DFT results

## CaAs3 in C2/m
DFT (PBEsol) results
formation energy per atom: -0.58 eV/atom

## In2Ga2AlN5 in R3m
r2SCAN+D3(BJ)+SOC results
formation energy per atom: -0.56 eV/atom

## Sr2OsO6 in P-3
RPA@r2SCAN results
formation energy per atom: -2.04 eV/atom

## CoPdNi4 in P3m1
r2SCAN meta-GGA results
formation energy per atom: 0.06 eV/atom

## PtNi3Al4 in Im-3m
HSE06 hybrid DFT results
formation energy per atom: -0.80 eV/atom

## Ti3Mo2Rh in P4/mmm
r2SCAN meta-GGA results
formation energy per atom: -0.37 eV/atom

## W3Rh2Pt in P4/mmm
r2SCAN+SOC results
formation energy per atom: -0.16 eV/atom

## Ti3TaZn2 in P-3m1
PET-MAD-S 1.6 (machine-learned potential) results
formation energy per atom: -0.12 eV/atom

## TiRh5 in Cmmm
PET-MAD-S 1.6 (machine-learned potential) results
formation energy per atom: -0.44 eV/atom

## AgCoSe2 in I-42d
HSE06 hybrid DFT results
remark: doubtful
formation energy per atom: -0.28 eV/atom

## HfZrN2 in P63/mmc
PBEsol+SOC results
remark: doubtful: it includes the strain energy of another functional's geometry
formation energy per atom: -2.00 eV/atom

## WCo3Al2 in P4/mmm
HSE06 hybrid DFT results
formation energy per atom: -0.15 eV/atom

## AlInS2 in R-3m
DFT (PBEsol) results
formation energy per atom: -0.79 eV/atom

## LaInSe2 in Amm2
DFT-LDA results
formation energy per atom: -1.40 eV/atom

## C4BiSbO6 in Cm
r2SCAN+D3(BJ) results
formation energy per atom: -0.91 eV/atom

## CdHg2Zn2Se5 in R3m
PET-OMAD-S (machine-learned potential) results
formation energy per atom: -0.44 eV/atom